First-principles data

| Compound | Space group | System | Functional | Electron work function [eV] |
|---|---|---|---|---|
| MnIrSn | Cmcm | (021) surface | r2SCAN meta-GGA | 4.18 |